Task: estimate the DFT (PBEsol) result for SnGe2Te3 (space group I4/mmm, #139).
Answer: lattice constant a 4.274 Å, unit-cell parameter c 18.08 Å, density ρ 6.505 g/cc, average nearest-neighbor distance 2.940 Å, minimum distance from Te to its nearest neighbors 2.899 Å and longest center-to-vertex distance in the Te coordination polyhedron 3.103 Å

Q: What does AM05 give for intermetallic Fe2CoNi (space group P2/m, #10) (remark: doubtful: it includes the strain energy of another functional's geometry)?
A: The formation energy from the elements is 0.05 eV atom⁻¹.

Q: What does MACE-MPA-0 (machine-learned potential) give for intermetallic RuPtNiAl3 (space group P4mm, #99)?
A: The mean atomic volume is 13.4 Å3/atom.

Q: What does DFT (PBEsol) give for MnVAsSb (space group P3m1, #156)?
A: The mean atomic volume is 17.0 Å3/atom.

Q: What does DFT (PBE) give for the scandium aluminum nitride ScAl3N4 (space group Pmm2, #25) (keeping the GaAl3N4 lattice)?
A: The average nearest-neighbor distance is 1.895 Å and the mean Sc-site bond distance (CN = 4) is 2.042 Å.

Q: What does DFT (PBE) give for SnGeO4 (space group Pmn2_1, #31) (+2% isotropic strain within the (010) plane)?
A: The longest center-to-vertex distance in the Ge coordination polyhedron is 2.012 Å and the strain component in the direction normal to (010) is -2.332 %.

Task: estimate the DFT (PBE) result for SrPbZrTiO6 (space group Pmm2, #25) (+1.5% strain applied along the [001] axis).
Answer: longest center-to-vertex distance in the Zr coordination polyhedron 2.349 Å and mean transverse strain ε_trans -0.346 %

Q: What does r2SCAN meta-GGA give for VNbO4 (space group I41md) (no spin)?
A: The near-Fermi-level density of states (DOS, window half-width ≈ 0.4 eV) is 0.634 states/eV per atom.